First-principles data

Calculations on a V_S center in Ga₂S₂Te (Cc, no. 9) (site 4a at 0.19 0.09 0.61) with r2SCAN+rVV10 with HSE06 band edges yield a number of unpaired electrons in the +2 charge state of 0.00, a number of unpaired electrons in the 0 charge state of 0.00, a number of unpaired electrons in the -1 charge state of 1 and a number of unpaired electrons in the -2 charge state of 0.00.

Calculations on the (110) surface of Sc2Si9B36C (Cm) (ending in B over Sc, from the bulk band edges) with r2SCAN yield an electron affinity (EA) of 4.07 eV.

With r2SCAN with HSE06 band edges, we obtain for a V_S center in AgGaS₂ (Pna2₁, no. 33) (site 4a at 0.1 0.14 0.61) a number of unpaired electrons in the +2 charge state of 0.00, a number of unpaired electrons in the 0 charge state of 0.00, a number of unpaired electrons in the -1 charge state of 1 and a number of unpaired electrons in the -2 charge state of 0.00.

With r2SCAN, we obtain for the (0001) surface of B₆C (R3̄m, no. 166) (terminated by 3 B, with C beneath) a work function of 5.45 eV.